Computed values

Crystal	Space group	Theory	Remark	Result
CaCl2-type CaBr2	Pnnm, no. 58	TPSS	-	electron effective mass 0.84 m_0
AlInSb2	P-4m2	HSE06	doubtful: it includes the strain energy of another functional's geometry	ΔE_mix vs. F-43m AlSb and F-43m InSb 7.782 meV/atom